DFT results

Zn$_2$PN$_3$ [Cmc2$_1$]; the study of doping limits (r2SCAN, against HSE06's band edges); n-type doping limit below the CBM 0.74 eV; p-type pinning level E$_{pin}$ − E$_{VBM}$ 0.47 eV; lower of the two doping limits, each measured into the gap from its band edge 0.47 eV
Pr$_4$Mg$_5$Ge$_6$ [Cmc2$_1$], neutral vacant magnesium site, Mg-rich limit; r2SCAN; formation energy E$_f$ 1.44 eV
Zr$_3$Ir$_5$Be$_2$(0 0 1) [P4/mbm], slab: large; RPBE; adsorption energy of atomic hydrogen at the GGA-RPBE level -0.749 eV
Zn$_3$V$_2$O$_8$ (zinc orthovanadate) [Cmce], (1 3 0) facet; r2SCAN; E$_{surf}$ 0.69 J m-2
Ca$_5$Si$_2$N$_6$ [C2/c]; r2SCAN+rVV10; bulk modulus K 107 GPa
Zr2Ni2Hg [P4/mbm]; r2SCAN; net magnetic moment μ 0.00 Bohr magnetons per atom
BaMo$_3$O$_{10}$ (barium trimolybdate) [P2$_1$/c]; an optimally tuned hybrid with spin-orbit coupling; calculated energy gap 4.24 eV
LiZn$_2$GaS$_4$(1 0 2) [I$\bar{4}$2m]; r2SCAN (remark: on (102), next to S and Zn); activation barrier E$_a$ for dissociative adsorption of H$_2$(g) calculated with the r2SCAN functional 0.6 eV; E$_a$(H$_2$* dissociation, r2SCAN) 0.70 eV; H$_2$ dissociation TS energy (r2SCAN) 0.60 eV; H$_2$ dissociated-state energy with the fragments next to each other (r2SCAN meta-GGA) 0.41 eV
CdZnTe2 [I-42d], Pb on Te's site; r2SCAN+rVV10, against HSE06's band edges; donor energy level below the bottom of the conduction band 1.20 eV; acceptor CTL w.r.t. VBM 0.98 eV; ionization energy of the deepest defect level, measured from the nearer band edge 0.90 eV
TaNiB(1 1 1) [Cmcm], non-spin-polarized; r2SCAN+rVV10; E$_{surf}$ 3.16 J m-2
Sr$_3$CuGa$_2$(0 1 0) [C2/c]; r2SCAN; E$_{surf}$ 0.41 J m-2
Ag2CdSnTe2Se2 [C2]; HSE06; calculated minimum direct energy gap 0.67 eV
RbScO$_2$(10$\bar{1}$7) [R$\bar{3}$m]; r2SCAN; E$_{surf}$ 0.56 J m-2
SrCaTbBiO$_6$ [P2$_1$]; r2SCAN+rVV10; electron density-of-states effective mass 0.68 m_0; hole density-of-states effective mass 13.44 m_0; smallest vertical gap to the next band up among states near the conduction band edge 0.18 eV; lightest principal electron mass 0.61 m_0; electron effective mass in the heaviest direction 0.82 m_0; energy separation between the CBM and the opposite-spin conduction band edge 0.00 eV
orthorhombic molybdenum nickel boride(0 1 0), non-spin-polarized; PBEsol; vacuum work function 5.20 eV
ZnZrN2 [I41/amd]; r2SCAN; calculated density 6.60 g/cm3; formation energy with respect to competing phases 77 meV per atom; cohesive energy (E$_{coh}$) 5.22 eV per atom
CdAl$_4$O$_7$ [C2/c]; HSE06; volume per atom 12.2 A^3/atom
Sc$_2$RuSi$_2$ [C2/m]; r2SCAN; volume per atom 17.1 A^3/atom
Th [Fm-3m], (111) surface; r2SCAN+rVV10; E$_{surf}$ 1.34 J m-2
La$_2$Rh$_2$Au [Cmmm]; r2SCAN; net magnetic moment μ 0.00 Bohr magnetons per atom
SrTi(AsO4)2 [C2/m]; HSE06; ΔE$_f$ -2.16 eV per atom
Zr3N [P63/mmc], (10-10) surface; r2SCAN; vacuum work function 3.67 eV
CaMg$_{14}$FeO$_{16}$ [Pmmm]; r2SCAN+U+rVV10; calculated density 3.73 g/cm3; formation energy with respect to competing phases 42 meV per atom
tetragonal cerium cobalt germanide CeCo2Ge2 [I4/mmm]; r2SCAN; calculated density 8.10 g/cm3; formation energy with respect to competing phases -33 meV per atom; cohesive energy (E$_{coh}$) 4.78 eV per atom; Fermi-level density of states 0.78 per eV per atom